La2YCu2Ga2 intermetallic (space group R-3m, rhombohedral) was studied in r²SCAN, where its Fermi-level density of states equals 0.58 per eV per atom. strontium niobium oxide (Sr6Nb7O21) (space group R-3, rhombohedral) was studied in r²SCAN, where its bulk modulus equals 194 GPa. Within r²SCAN+U, magnesium manganese titanium oxide (MgMn3TiO8) (space group C2/m, monoclinic) is found to have a mean atoms-in-molecules (AIM) basin volume for Mg of 4.5 Å³, a mean atoms-in-molecules (AIM) basin volume for Mn of 8.1 Å³, a mean atoms-in-molecules (AIM) basin volume for Ti of 6.8 Å³ and a mean atoms-in-molecules (AIM) basin volume for O of 14.5 Å³. Sb-121 Mossbauer data on Y4SbAsTe2 (space group P2/m, monoclinic) was studied in r²SCAN+rVV10, where its Sb isomer shift δ (vs. InSb) equals 1.70 mm/s, its electric quadrupole interaction parameter eQV_zz for antimony equals -0.50 mm/s, its EFG V_zz (Sb) equals 1.14 ×10²¹ V/m² and its asymmetry parameter η of the Sb EFG tensor equals 0.41. Within r²SCAN, InNaP2O7 (space group P2_1/c, monoclinic) is found to have an E_form of -2.36 eV/atom. Within r²SCAN, nickel tin arsenide (Ni12Sn3As) (space group P4/mmm, tetragonal) is found to have an imaginary part of the interband dielectric function at 3 eV of 8.9 and an imaginary part of the interband dielectric function at 5 eV of 8.8. Within r²SCAN, cobalt nickel boride (CoNi2B) (space group Cmcm, orthorhombic) is found to have a Co magnetic moment of 1.66 μB, a Ni magnetic moment of 0.26 μB and a B magnetic moment of -0.03 μB. Ti4CSb2N (space group P-3m1, trigonal) was studied in r²SCAN, where its EFG V_zz (C) equals 0.15 ×10²¹ V/m², its asymmetry parameter η of the C EFG tensor equals 0.00, its EFG V_zz (Sb) equals -23.5 ×10²¹ V/m², its asymmetry parameter η of the Sb EFG tensor equals 0.00, its Sb quadrupolar coupling magnitude equals 309 MHz and its highest nuclear quadrupole resonance frequency of antimony equals 92.6 MHz. Within r²SCAN, BaCa2Ag (space group Cmcm) is found to have a calculated bandgap energy of 0.00 eV. Within r²SCAN+rVV10, Sn4SiTe6 (space group Cc, monoclinic) is found to have a calculated bandgap energy of 0.75 eV. Zr2CuAl4 intermetallic (space group Cmcm, orthorhombic) was studied in r²SCAN, where its ε_1 at 633 nm equals 7.0 and its ε_2 at 633 nm equals 22. Within r²SCAN, A-type Pm2O3 is found to have a Bader partial charge averaged over Pm sites of 2.14 e and a Bader partial charge averaged over O sites of -1.43 e.